Simulation summary

Au2NaO4 [I4_1/a] by r2SCAN meta-GGA -> on-site magnetic moment m_Au 0.12 μB, on-site magnetic moment m_O 0.17 μB
MnScP [P-62m] by r2SCAN meta-GGA -> on-site magnetic moment m_Sc -0.27 μB, on-site magnetic moment m_Mn 3.29 μB